Computed values

Crystal, System, Theory, Remark, Result
amorphous InZnO_x (In/Zn = 1/2), "O atom (bonded to 1 In and 3 Zn; 2.88 Å from the defect) at an O vacancy (charge +2; the missing O was bonded to 1 In and 3 Zn; nearest metals Zn at 2.0 Å, Zn at 2.2 Å, In at 2.4 Å, Zn at 2.7 Å and Zn at 3.3 Å)", DFT (r2SCAN), such values missed their lab check; a learned potential made the glass; includes a lasting rearrangement of the glass, ¹⁷O QCC (C_Q) -2.31 MHz; asymmetry η_Q of the quadrupole coupling tensor 0.30
product complex of the vapor-phase ligand redistribution Rh(CH₂CHCH₂)₃ + AlI₃ → Rh(CH₂CHCH₂)₂I + Al(CH₂CHCH₂)I₂, total electron spin 0, PBE0-D3(BJ)//ωB97X-D3(BJ), not checked against measurements, relative enthalpy at 298 K (vs. separated reactants) -111.4 kJ mol⁻¹
rock salt ZnO with Li on 4.17% of the cation sites and Ga on 4.17% of the cation sites, "stress-free, one quasi-random Zn44Li2Ga2O48 cell", HSE06 on r2SCAN+rVV10 geometries, not checked against measurements, "VBM position with the wurtzite VBM as zero, anion-aligned -0.04 eV; CBM offset from the wurtzite phase with alignment at the anions 0.27 eV"
TMA precursor adsorbed on bare TaC(100), "undissociated, 0.78 molecules/nm²", vdW-DF2, "the same calculation in r2SCAN+rVV10 missed its lab check; counts from the monomer, though the vapour can be largely dimers", binding energy to the surface (negative if bound) -1.07 eV
O abstraction from adsorbed cyclo[CH(O)CHCHCHCH] by the Mo(321) surface to form Cp(ads) and O(ads), -, r2SCAN+rVV10//rev-vdW-DF2, the same calculation in rev-vdW-DF2 missed its lab check, "E_TS − E_IS, with the adsorbed reactant as initial state 0.31 eV"
vitreous SiO₂, "reaction Si-O + HF → Si-F + H-O of one molecule with one Si-O bond, for cleavage of one 1.63 Å bond selected for a low transition-state energy, where the attacked Si has 4 O neighbors and the departing O has 2 Si neighbors, with an Si–O–Si angle of 125°", r2SCAN+rVV10, not checked against measurements; a learned potential made the glass, pre-reaction complex (PRC) formation energy from the free gas molecule and the empty glass host -0.46 eV
reaction H₂O₂ + GeHF₂(GeH₃) → H₂O + GeF₂(OH)(GeH₃) in aqueous solution, "un-ionized molecules at 1 M in pure water, without explicit solvation", PBE0-D3(BJ)/SMD//B3LYP-D4, checked against only a few measurements, G(products) − G(reactants) at 25 °C -381.1 kJ mol⁻¹
unsupported (112) nanosheet comprising 3 cationic layers of t-HfO₂ (P42/nmc), "hkl relative to a 3.6 Å × 3.6 Å × 5.2 Å cell, unpassivated, symmetry enforced", one-shot HSE06 on r2SCAN+rVV10 orbitals and geometries, this method missed its lab check; keeps its phase only while its symmetry is held; the k-mesh can miss a band edge, IE from the bulk valence band edge (two-face mean) 7.33 eV
an isolated pair of neutral Cu and Ir atoms, "lowest electronic state found, relative to the separate atoms", scalar-relativistic LDA, "not checked against measurements; lacks spin-orbit coupling, which matters here", interatomic potential at 1 Å 152.6 eV; interatomic potential at 1.1 Å 92.24 eV; interatomic potential at 1.2 Å 55.58 eV; interatomic potential at 1.3 Å 33.11 eV; interatomic potential at 1.4 Å 19.21 eV; interatomic potential at 1.5 Å 10.53 eV
"In-Ga-Zn oxide (amorphous, 2:1:1 metal atomic ratio)", "O atom (bonded to 3 In and 1 Ga; 2.61 Å from the defect) at an O vacancy holding one H (charge +1; as H on metal; the missing O was bonded to 2 In, 1 Ga and 1 Zn; nearest metals In at 2.1 Å, Zn at 2.2 Å, In at 2.2 Å, Ga at 2.5 Å and Zn at 3.0 Å)", DFT (r2SCAN), "not checked against measurements; a learned potential made the glass; without the cell's charged background, about 0.2 eV higher per unit of positive charge; with the core hole its sign may differ", "O 1s XPS binding energy shift (initial-state approximation) referenced to the mean of all O sites in the defect-free film 0.51 eV; initial-state contribution to the O 1s binding energy shift, referenced to the same atom with no defect present 0.11 eV"
the reaction CH2N* → HCN* + H* on Mo/N-terminated β-Mo2N(001), -, harmonic transition-state theory on rev-vdW-DF2, this method missed its lab check on barriers, "log10 of the forward rate coefficient in s⁻¹ at 200 °C 9.8; log10 of the forward rate coefficient in s⁻¹ at 300 °C 10.4; log10 of the forward rate coefficient in s⁻¹ at 400 °C 10.8; 300 °C reverse rate constant per site at unit coverages, log10(k/s⁻¹) 8.4"
a-InGaZnO₄ obtained at a quenching rate of 270 K ps⁻¹, "O atom (neighbours In at 2.09 Å (which has 3 O), In at 2.09 Å (6 O), In at 2.12 Å (6 O); 2.88 Å from the defect) at an O vacancy holding one H (charge 0; as H on metal; the missing O was bonded to 1 In, 1 Ga and 2 Zn; nearest metals Ga at 1.9 Å, Zn at 2.4 Å, Zn at 2.5 Å, In at 2.9 Å and Ga at 3.4 Å)", HSE06 on r2SCAN geometries, a learned potential made the glass; this form is never the stable one in HSE06, s-like net spin within the atom's PAW radius 0.006 electrons; p contribution to the atom's net spin in its projector augmented-wave (PAW) sphere 0.054 electrons
bare W(110), "reaction [I]* + HfCp(NMe2)3 → NMe2* + [I]Hf(C5H5)(NMe2)2 (HfCp(NMe2)3 = (cyclopentadienyl)tris(dimethylamido)hafnium) at a full inhibitor layer of iodoethane (bound by EtI → C2H4* + I* + ½ H2; 2.7 per nm²), 1.48 nm² cell, gas at 10 Pa", transition-state theory on r2SCAN+rVV10, not checked against measurements; with estimated vibrations, "log10(net TOF / s⁻¹) at 150 °C, without competing reactions -18.8; log10(net TOF / s⁻¹) at 250 °C, without competing reactions -16.6; log10(net TOF / s⁻¹) at 350 °C, without competing reactions -15.0"
"(100) face of silicon, 2×1 reconstructed and covered with one hydrogen per dimer atom, after 5.1 hydrogen atoms per square nanometer are swapped for chlorine", "recoil ejection of Cl from the surface, outermost Cl coordinated to 1 Si of the surface, kicked straight out along the normal, lateral cell area 1.18 nm², 0 K", RPBE on r2SCAN geometries, the same calculation in r2SCAN missed its lab check on differences between elements' cohesive energies, neutral Cl removal energy at frozen geometry 3.82 eV
gaseous HfCp2F⁻, anion of: bis(cyclopentadienyl)fluorohafnium, ωB97M-V//ωB97X-D3(BJ), -, spin multiplicity of the ground state 1
isolated Al⁰–Co⁰ atom pair, best candidate found for the electronic ground state, scalar-relativistic r2SCAN, -, energy of the highest occupied orbital at an internuclear distance of 1.6 Å -4.31 eV; energy of the highest occupied orbital at an internuclear distance of 1.8 Å -4.31 eV; energy of the highest occupied orbital at an internuclear distance of 2 Å -4.10 eV